[DFT-HSE06] AlIn3Cd2O8 (space group R-3m, #166), Pb-for-In substitution, 1-in-6 replacement (remark: doubtful: it includes the strain energy of another functional's geometry): substitutional energy = 3.04 eV
[r2SCAN+SOC] B2 InRh, Pb-for-In substitution, 1-in-16 replacement: substitutional energy = 1.64 eV
[OFR2] MgLa2CBi (space group P4/mmm, #123), Sn-for-Mg substitution, 1-in-6 replacement (remark: doubtful: it includes the strain energy of another functional's geometry): substitutional energy = 0.51 eV
[PET-MAD-S 1.6 (machine-learned potential)] Sr2TeH2 (space group I4/mmm), I substituting for Te, 1 in 9: substitutional energy = 0.11 eV
[optB88-vdW] mitrofanovite Pt3Te4 (space group R-3m, #166), vanadium-for-Pt substitution (next to 3 Pt and 3 Te), 1-in-12 replacement (remark: doubtful: it includes the strain energy of another functional's geometry): substitutional energy = 0.16 eV
[GAM] TaAlPb2O6 (space group R-3, #148), Si-for-Al substitution, 1-in-4 replacement: substitutional energy = 2.78 eV
[DFT-PBEsol] TiLa3Sb5 (space group P6_3/mcm, #193), Ga-for-Sb substitution (8-fold site), 1-in-20 replacement: substitutional energy = 1.12 eV
[DFT-r2SCAN] rock-salt SnTe (space group Fm-3m), Pt substituting for Sn, 1 in 16 (remark: doubtful): substitutional energy = 1.36 eV
[HSE06+D3(BJ)] In3Te4 (space group R-3m, #166), Ti-for-In substitution (site 2 of 2), 1-in-12 replacement: substitutional energy = -0.48 eV
[DFT-r2SCAN] Si4C3Ge (space group Amm2, #38), Sb-for-Ge substitution, 1-in-4 replacement (remark: doubtful): substitutional energy = 2.07 eV
[DFT-PBEsol] Ag4La3Ba (space group P4/mmm, #123), Mg-for-Ag substitution, 1-in-16 replacement: substitutional energy = 0.36 eV
[DFT-r2SCAN] beta-B3Si, S-for-Si substitution (site 2 of 2), 1-in-8 replacement: substitutional energy = -0.37 eV
[DFT-r2SCAN] Zr5S2Se8 (space group P-1, #2), Bi-for-S substitution, 1-in-4 replacement (remark: doubtful: it includes the strain energy of another functional's geometry): substitutional energy = 3.34 eV
[DFT-PBEsol] Zn8SeTe7 (space group Pmm2, #25), Al-for-Zn substitution (site 5 of 6), 1-in-16 replacement: substitutional energy = 1.09 eV
[r2SCAN+rVV10] C15 Co2Ti (space group Fd-3m, #227), Pb-for-Co substitution, 1-in-16 replacement (remark: doubtful: the cells may be in different spin or electronic states, so their differences needn't come from the stated change): substitutional energy = -0.06 eV
[DFT-HSE06] Rh5ScMg4 (space group P4/mmm, #123), Al-for-Mg substitution (next to 5 Mg, 8 Rh and 1 Sc), 1-in-16 replacement: substitutional energy = -1.63 eV
[GAM] Cd2MgSe3 (space group P1, #1), N-for-Se substitution (site 1 of 6), 1-in-12 replacement (remark: doubtful: it includes the strain energy of another functional's geometry): substitutional energy = 3.89 eV
[DFT-HSE06] CaSr2P2O8 (space group R-3m, #166), As-for-P substitution, 1-in-8 replacement (remark: doubtful: it includes the strain energy of another functional's geometry): substitutional energy = 4.51 eV
[DFT-r2SCAN] antiperovskite AlTi3C, Zr-for-Ti substitution, 1-in-24 replacement: substitutional energy = 0.43 eV
[DFT-HSE06] Mo2Nb2Ta3P7 (space group P3m1, #156), Zr-for-Nb substitution (site 2 of 2), 1-in-6 replacement: substitutional energy = -0.22 eV
[rVV10] VHf3S8 (space group P2/m, #10), Ta-for-Hf substitution (site 1 of 3), 1-in-6 replacement: substitutional energy = 1.64 eV
[PET-OMat-S (machine-learned potential)] ScCu4Ga3O8 (space group P2/m), Al substituting for Ga (site 3 of 3), 1 in 6: substitutional energy = -2.78 eV
[r2SCAN+SOC] Zn2AgPd (space group Fm-3m, #225), Pt-for-Pd substitution, 1-in-8 replacement: substitutional energy = -0.10 eV
[DFT-PBEsol] Mo5Nb6Ge (space group C2/m, #12), W-for-Mo substitution (site 3 of 3), 1-in-10 replacement: substitutional energy = 0.22 eV